YSbO4 (Cmmm, orthorhombic) was studied in r2SCAN, where its ρ_calc equals 5.715 g cm⁻³, its mean nearest-neighbour distance equals 2.024 angstrom, its lattice parameter a equals 6.866 angstrom, its lattice parameter b equals 7.174 angstrom, its unit-cell edge length c equals 3.240 angstrom and its mean bond length between the Y site and its 6 nearest neighbours equals 2.239 angstrom. arsenic oxychloride (P4/nmm, tetragonal) was studied in r2SCAN+D3(BJ), where its electron effective mass equals 0.33 m_e. CsScS2 (P-3m1) was studied in r2SCAN, where its frequency of the lowest Γ-point optical mode (negative values denote imaginary frequencies) equals 58.48 cm⁻¹, its orientation-averaged phonon thermal conductivity at room temperature equals 4.387 W/mK, its basal-plane (⊥ c) lattice thermal conductivity at room temperature equals 5.135 W/mK, its lattice thermal conductivity κL along c at room temperature equals 2.891 W/mK and its mean κ_lat of the monoisotopic crystal at room temperature equals 4.396 W/mK. Within SCAN, Sn2CuIn (P4/mmm, tetragonal) (on the lattice of Ag2CuIn) is found to have a density of electronic states g(E) within roughly 0.2 eV on either side of the Fermi level of 0.349 states/eV per atom. Within PET-OMat-S+D3(BJ) (machine-learned potential), CdAsS2Br (C2/m) (remark: without LO-TO splitting) is found to have a highest Γ-point phonon frequency of 348 cm⁻¹. Within PBEsol, zirconium monogermanide (Cmcm, orthorhombic) (+1.5% biaxial strain in the (001) plane) is found to have a cell volume per atom of 18.6 A^3/atom. CaY3 (P-6m2, hexagonal) was studied in SCAN, where its density of electronic states g(E) within roughly 0.2 eV on either side of the Fermi level equals 1.726 states/eV per atom and its mean Fermi velocity ⟨vF⟩ equals 1.353 10⁵ m/s. AsN2F5 (Immm, orthorhombic) was studied in TASK, where its calculated minimum vertical band gap equals 5.956 eV. Within HSE06, Ta3N2S (P63/mmc, hexagonal) is found to have a density of electronic states g(E) within roughly 0.4 eV on either side of the Fermi level of 0.430 states/eV per atom. strontium thioaluminate (I422, tetragonal) (-0.8% biaxial strain in the (110) plane) was studied in PBEsol+D3(BJ) (remark: without LO-TO splitting), where its highest Γ-point phonon frequency equals 529 cm⁻¹. BeZnI4 (I222, orthorhombic) was studied in SevenNet-l3i5+D3(BJ) (machine-learned potential), where its bulk modulus K equals 9 GPa. Within PBEsol, CaAg2GeSi (I4mm, tetragonal) is found to have a density of electronic states g(E) within roughly 0.2 eV on either side of the Fermi level of 0.277 states/eV per atom, an isotropic shear modulus μ (Hill approximation) of 38.42 GPa, a polycrystalline Young's modulus (Hill) of 99.96 GPa, a C11 of 135.3 GPa, a C12 of 38.77 GPa and a C13 of 65.89 GPa.